DFT results

compound & system & theory & Bader charge of the reacting O atom at the transition state [e] & Bader charge of the reacting Ga atom at the transition state [e] & Bader charge of the reacting C atom at the transition state [e] & Bader charge of the reacting N atom at the transition state [e] \\
\hline
hydroxylated α-cristobalite SiO2(101) with 4.9 single silanols per nm² & reaction O-GaEt2* + NH3 → O-GaEt(NH2)* + C2H6 (co-reactant's ligand exchange; following O-H* + GaEt3 → O-GaEt2* + C2H6; the grafted Ga is bonded to one O and one OH of the surface), cell cross-section 1.63 nm² parallel to the surface & r²SCAN+rVV10 & -1.53 & 1.61 & -0.41 & -1.20 \\